crystal, symmetry, method, result, measured
lithium promethium thulium telluride (Li₄Pm₃TmTe₈), R-3m, r2SCAN+rVV10 shifted to the HSE06 gap, real part of the refractive index at 589 nm with the electric field perpendicular to c 3.35; index of refraction along c at a wavelength of 589 nm 3.08, -
Sc-Ir-Ag compound Sc₆Ir₅Ag, Immm, DFT (r2SCAN), imaginary part of the interband dielectric function at 3 eV 7.2; imaginary part of the interband dielectric function at 5 eV 15, -
NaUICl₄, C2/m, r2SCAN+U, average volume per atom 38.1 Å³/atom, -
TiPtP, P-62m, DFT (r2SCAN), imaginary part of the interband dielectric function at 0.5 eV 50; imaginary part of the interband dielectric function at 0.75 eV 23; imaginary part of the interband dielectric function at 1 eV 31; imaginary part of the interband dielectric function at 1.25 eV 33; imaginary part of the interband dielectric function at 1.5 eV 20; imaginary part of the interband dielectric function at 2 eV 25, -
La2MnGe3, Pmm2, DFT (r2SCAN), saturation magnetization 0.29 T; spin polarization P at the Fermi energy 5 %, -
elemental selenium (Se), C222₁, r2SCAN+rVV10 shifted to the HSE06 gap, "refractive index extrapolated to infinite wavelength 2.84; optical dielectric constant 8.08; index of refraction n for 589 nm light 3.45; Δn (long-wavelength limit) 0.382; birefringence Δn at 589 nm 0.698; E_onset (direct absorption, α = 1/μm) 2.27 eV", "Se (amorphous): refractive index 2.5, electronic permittivity 5.95 (square of refractive index); Se (trigonal, P3121): size of the birefringence 1.04"
Ru-Ir-Zn compound RuIrZn, I4mm, DFT (r2SCAN), compression modulus 231 GPa, -
aluminium oxide (Al₂O₃), P1, DFT (r2SCAN), ΔE(VB1–VB2) 0.14 eV, -
strontium hafnium nitride (Sr₄HfN₄), P-1, r2SCAN shifted to the HSE06 gap, "refractive index extrapolated to infinite wavelength 2.34; optical dielectric constant 5.45; index of refraction n for 589 nm light 2.54; Δn (long-wavelength limit) 0.071; birefringence Δn at 589 nm 0.135; E_onset (direct absorption, α = 1/μm) 2.49 eV", -
CaSi2B2O8, Pnma, DFT (r2SCAN), Vzz(B) -0.39 ×10²¹ V/m²; boron electric field gradient (EFG) asymmetry parameter 0.34; B NQCC (absolute value) 0.385 MHz; highest ν_NQR(B) 0.196 MHz, -
CuAl2-type iron distannide, -, DFT (r2SCAN), Fermi-level DOS including spin-orbit effects 0.18 per eV per atom, -
lanthanum yttrium indium selenide (LaYIn₂Se₄), P2/m, r2SCAN+rVV10, energy above the convex hull 87 meV atom⁻¹; cohesive energy of the solid 4.59 eV atom⁻¹; ρ_calc 5.42 g/cm³, -